LaPdSb [F-43m] by the relaxation of a second structure type (r2SCAN) => calculated change of the functional's gap to the ZrBeSi-type form -0.45 eV, change of volume to the ZrBeSi-type form -3.7 %
rock-salt CoO [Fm-3m], transition: Néel by r2SCAN+U linear response, Monte Carlo => Néel temperature by linear response 298 K; vs experiment: Néel temperature = 291 K (cubic)